Compound & Space group & Method & Electron mean free path λ (300 K) [nm] \\
\hline
rock-salt LaSe & Fm$\bar{3}$m & phonons alone in PBEsol, at 300 K & 7.2 \\
PdTe & R-3m & phonons alone in PBEsol, at 300 K & 5.6 \\
hexagonal Hf$_2$Se & P6$_3$/mmc & phonons alone in PBEsol, at 300 K & 5.2 \\
orthorhombic InLaSb$_2$ & Cmcm & phonons alone in PBEsol, at 300 K & 9.7 \\
hexagonal VScB$_4$ & P6/mmm & phonons alone in PBEsol, at 300 K & 19.8 \\
trigonal Au$_2$SrRbSb$_2$ & P$\bar{3}$m1 & phonons alone in PBEsol, at 300 K & 17.2 \\
YbRu2As2 & I4/mmm & phonons alone in PBEsol, at 300 K & 10.0 \\
TcOsAl2 & P4/nmm & phonons alone in PBEsol, at 300 K & 7.2 \\
rhombohedral WTaNaB$_6$ & R3m & phonons alone in PBEsol, at 300 K & 26.5 \\
tetragonal TlTh$_2$ & I4/mcm & phonons alone in PBEsol, at 300 K & 4.7 \\
delafossite PdCoO$_2$ & R$\bar{3}$m & phonons alone in PBEsol, at 300 K & 48.0 \\
hexagonal Cd$_2$Ba$_2$I & P6$_3$/mmc & phonons alone in PBEsol, at 300 K & 6.3 \\
Sr2N & P-3m1 & phonons alone in PBEsol, at 300 K & 43.0 \\
cubic SnLu$_3$C & Pm$\bar{3}$m & phonons alone in PBEsol, at 300 K & 8.3 \\
rhombohedral Al$_2$Li$_3$ & R$\bar{3}$m & phonons alone in PBEsol, at 300 K & 17.1 \\
tetragonal NiCaPF & P4/nmm & phonons alone in PBEsol, at 300 K & 4.3 \\
TaPt2 & Cmcm & phonons alone in PBEsol, at 300 K & 8.0 \\
trigonal La$_2$CF & P$\bar{3}$m1 & phonons alone in PBEsol, at 300 K & 2.4 \\
ScNb3H8 & Pm-3m & phonons alone in PBEsol, at 300 K & 4.6 \\
hexagonal CuZr$_6$Te$_2$ & P$\bar{6}$2m & phonons alone in PBEsol, at 300 K & 6.2 \\
LiBi2 & Fm-3m & phonons alone in PBEsol, at 300 K & 5.4 \\
hexagonal Ag$_3$Sr$_2$Sb & P$\bar{6}$m2 & phonons alone in PBEsol, at 300 K & 12.0 \\
tetragonal Rh$_2$SrGe$_2$ & I4/mmm & phonons alone in PBEsol, at 300 K & 14.3 \\
tetragonal ordered K$_{0.5}$Na$_{0.5}$GaAl & P4mm & phonons alone in PBEsol, at 300 K & 5.1 \\
rhombohedral Hf$_2$GeTe$_2$ & R$\bar{3}$m & phonons alone in PBEsol, at 300 K & 13.4 \\
D022 Al$_3$Zr & - & phonons alone in PBEsol, at 300 K & 14.5 \\
LaNi3Rh2 & Cmmm & phonons alone in PBEsol, at 300 K & 4.1 \\
tetragonal RuLaGe & P4/nmm & phonons alone in r²SCAN, at 300 K & 2.5 \\
hexagonal NiZrP & P6$_3$/mmc & phonons alone in PBEsol, at 300 K & 3.8 \\
YAl2C2 & P-3m1 & phonons alone in PBEsol, at 300 K & 13.5 \\
tetragonal ZnNiCaSi$_2$ & I$\bar{4}$m2 & phonons alone in PBEsol, at 300 K & 12.6 \\
cubic Mg$_2$Ca & Fd$\bar{3}$m & phonons alone in PBEsol, at 300 K & 13.6 \\